DFT results

compound & symmetry & system & method & remark & result \\
\hline
gaseous GaF3(py) & - & name: trifluoro(pyridine)gallium & r2SCAN-D4//ωB97X-D3(BJ) & not checked against measurements & vertical ionization potential 10.73 eV; adiabatic ionization potential (cation consists of loosely bound fragments) 10.29 eV; vertical electron affinity EA_v 0.84 eV; adiabatic EA 1.36 eV; vertical detachment energy of the anion 1.66 eV \\
amorphous InGaZnO4 & - & In atom (with a share of the trapped electrons; neighbours O at 2.06, 2.14 and 2.25 Å; nearest metal Ga at 2.68 Å; 2.27 Å from the defect) at an O vacancy (charge 0; the missing O was bonded to 1 In, 1 Ga and 2 Zn; nearest metals Ga at 1.8 Å, In at 2.3 Å, Zn at 2.5 Å, Zn at 2.5 Å and Zn at 3.2 Å) & r2SCAN & a learned potential made the glass & gain ΔN$_s$ in sphere-integrated s-state occupation, referenced to the same atom in the defect-free system 0.13 \\
amorphous 2:1:1 indium-gallium-zinc oxide & - & 12 non-hydroxyl O atoms (those within 4 Å of the defect) at interstitial H (charge +1; as a hydroxyl; nearest metals In at 2.6 Å, In at 2.7 Å, In at 2.7 Å, Zn at 2.8 Å and Ga at 3.2 Å) & r2SCAN & not checked against measurements; a learned potential made the glass; without the cell's charged background, about 0.2 eV higher per unit of positive charge & mean initial-state chemical shift in O 1s binding energy with respect to the same sites in the defect-free host 0.17 eV \\
interstitial H in amorphous Ga-Zn-O with an Ga/Zn atomic ratio of 2/1 & - & 168-atom sample no. 2 & HSE06 + transition-state theory with r2SCAN prefactors & a learned potential made the glass; the activation energy is too high, to judge by measurements & log10 of the defect diffusion coefficient in cm²/s for charge state +1 at 100 °C -16.8; log10 of the defect diffusion coefficient in cm²/s for charge state +1 at 200 °C -13.6; log10 of the defect diffusion coefficient in cm²/s for charge state +1 at 300 °C -11.5; log10 of the defect diffusion coefficient in cm²/s for charge state +1 at 400 °C -10.1 \\
H interstitial in 5:1:6 (In:Ga:Zn) amorphous In-Ga-Zn oxide & - & charge -1, with H bonded to Zn at 1.67 Å, Zn at 1.77 Å, and 2.50 Å from the nearest O & r2SCAN & a learned potential made the glass; this method's wavenumbers just missed their lab check & ω$_{max}$ of H (harmonic) 1448 cm⁻¹; H Bader charge -0.45 e \\
Ta$_4$N$_3$ & I4/mmm & vacancy-assisted diffusion of substitutional W on Ta sites, an ordered alloy & PBEsol on r2SCAN geometries & not checked against measurements & impurity–vacancy binding energy (positive if attractive) 0.09 eV \\
reaction RuSi(s) + RuCl4(g) → 2 Ru(s) + SiCl4(g) & - & - & r2SCAN+rVV10//rev-vdW-DF2 & this method missed its lab check, putting depositions too far uphill & reaction energy (electronic) -3.68 eV; Gibbs free energy change at 200 °C for gaseous reactants and products each at 1 bar -3.49 eV; Gibbs free energy change at 300 °C for gaseous reactants and products each at 1 bar -3.46 eV; Gibbs free energy change at 400 °C for gaseous reactants and products each at 1 bar -3.42 eV \\
amorphous SiO2 with 4.1 OH per nm² & - & band of the O-H stretch of hydrogen-bonded OH bonded to Si (2 modes per cell) at the reacting site after the step O-H* + Si(nPr)(OMe)3 → O-Si(nPr)(OMe)2* + MeOH, 1.5 nm² cell & r2SCAN+rVV10 & such values missed their lab check in r2SCAN+rVV10; one small patch, and a learned potential made the glass; the product may have lower forms & harmonic vibrational frequency of the band's lowest mode 3410 cm⁻¹; highest harmonic normal-mode frequency within the band 3441 cm⁻¹; harmonic vibrational wavenumber for light polarised along the surface normal 3435 cm⁻¹; IR frequency in the harmonic approximation, with the E-field along the surface 3422 cm⁻¹ \\
aqueous [AlCl2(H2O)4]⁺ & - & octahedral, singlet & ωB97M-V/SMD//B3LYP-D4 with no outer waters & a structure keeps a stray imaginary mode & WBI of the Al-Cl bond 0.66; Wiberg bond index (WBI) of the Al–water bond 0.34 \\
Ru & P6$_3$/mmc & under a constant hydrostatic tension of 2 GPa, in tension along [2-1-10], other stresses relaxed, stress and strain counted from the hydrostatic state & r2SCAN & - & transverse strain perpendicular to the loading direction and to [0001] at 1% tensile strain -0.3 %; transverse strain perpendicular to the loading direction and to [0001] at 2.5% tensile strain -0.7 %; transverse strain perpendicular to the loading direction and to [0001] at 5% tensile strain -1.3 %; transverse strain perpendicular to the loading direction and to [0001] at 7.5% tensile strain -1.9 %; transverse strain perpendicular to the loading direction and to [0001] at 10% tensile strain -2.6 %; transverse strain perpendicular to the loading direction and to [0001] at 12.5% tensile strain -3.4 % \\
glassy In$_2$O$_3$ & - & O atom (bonded to 3 In; to 4 In without the defect; 3.31 Å from the defect) at an O vacancy holding one H (charge +1; as H on metal; the missing O was bonded to 4 In; nearest metals In at 2.0 Å, In at 2.5 Å, In at 2.6 Å, In at 3.0 Å and In at 3.7 Å) & HSE06 on r2SCAN geometries & such values missed their lab check; a learned potential made the glass & NQCC C_Q for ¹⁷O 3.88 MHz \\
the gas-phase dissociative ionization e⁻ + Al(OiPr)2 → Al(OiPr) + OiPr⁺ (rearranged) + 2 e⁻ & - & - & PBE0-D3(BJ)//ωB97X-D3(BJ) & not checked against measurements & thermochemical threshold at 0 K 8.38 eV \\
the gas-phase dissociative electron attachment e⁻ + AlMe2(SiMe3) → AlMe2 + SiMe3⁻ & - & - & B2GP-PLYP-D3(BJ)//ωB97X-D3(BJ) & not checked against measurements & thermochemical threshold at 0 K 2.13 eV \\
polar orthorhombic (Pca21) Hf$_{0.5}$Zr$_{0.5}$O$_2$ with Ti on 6.25% of the cation sites & - & (001) film at 0% biaxial strain, one quasi-random Hf15Zr15Ti2O64 cell & HSE06 on r2SCAN+rVV10 geometries & not checked against measurements & calculated E$_g$ (counting any defect levels) 4.68 eV \\
NiAl & Pm$\bar{3}$m & Mn diffusing by the vacancy mechanism, on Al's site, paired with a vacancy of Al, rich limits set by the pure elements or spontaneous vacancies, ignoring other compounds & RPBE on r2SCAN geometries & the same calculation in r2SCAN missed its lab check; diffusion in real samples may be far faster & Q with thermal equilibrium vacancies (Ni-rich limit) 2.69 eV; Q with thermal equilibrium vacancies (Al-rich limit) 3.73 eV \\
gas-phase reaction TeH(iBu) → TeH + iBu & - & - & a collision-limit estimate on CCSD(T)//PBE0-D3(BJ) & not checked against measurements; spin-orbit coupling is treated only roughly & log₁₀ of the upper-bound high-pressure-limit rate coefficient in s⁻¹ at 200 °C -6.2; log₁₀ of the upper-bound high-pressure-limit rate coefficient in s⁻¹ at 300 °C -2.0; log₁₀ of the upper-bound high-pressure-limit rate coefficient in s⁻¹ at 400 °C 1.0 \\